cotunnite hafnium oxide, Ag substitutional on Hf, 12.5% Ag
functional: DD-PBE0
computed max. energy gap near EF: 3.584 eV
computed gap between the highest occupied and lowest unoccupied levels: 1.498 eV
total magnetic moment per cell: 1 Bohr magnetons
maximum local spin moment: 0.264 Bohr magnetons
measured: undoped HfO2 (phase not stated): band gap 5.65 eV (indirect)

rhombohedral SrAg6F8 (space group #148), neutral F monovacancy (7-fold site), 30-atom cell
functional: HSE06
computed max. energy gap near EF: 1.745 eV
computed gap between the highest occupied and lowest unoccupied levels: 0.000 eV